non-crystalline InGaZnO₄ carrying 6.9 OH per nm² of surface, surface Zn atom (bonded to 4 O; 3.5 Å below the adsorbate-free surface's top heavy atom; one of 2 alike) beside reacted AlEt3 (split into C4H10Al (on O) and C2H5 (on Ga)), θ = 0.86 nm⁻² by r²SCAN ΔSCF on r²SCAN+rVV10 geometries (remark: its lab check passed, but had no case like this; one small patch, and a learned potential made the glass; the surface is metastable, as it has a lower form; other products may be lower) -> Zn 2p3/2 BE shift from the substrate signal 0.23 eV, Zn 2p3/2 initial-state shift vs. the substrate line 0.16 eV, Zn 2p3/2 final-state shift vs. the substrate line 0.07 eV
fluorinated wurtzite ZnO(10-10), with 11.9 F per nm², surface Zn atom (bonded to 3 O and F, and to O of the adsorbate; 2.5 Å below the adsorbate-free surface's top heavy atom) beside reacted HCOOH (split into CHO2 (on Zn) and H (on O)), θ = 0.75 nm⁻² by PBEsol ΔSCF on r²SCAN+rVV10 geometries (remark: its lab check passed, but had no case like this; the surface is metastable, as it has a lower form; other products may be lower) -> Zn 2p3/2 BE shift from the substrate signal 0.43 eV